Simulation summary

Ca2Ti5O9 in No. 2 by r²SCAN+U -> calculated density 4.34 g/cc, ΔE vs. competing phases 24 meV per atom
Ti6O2N in No. 162 by DFT-r2SCAN -> total magnetic moment per atom 0.00 μB per atom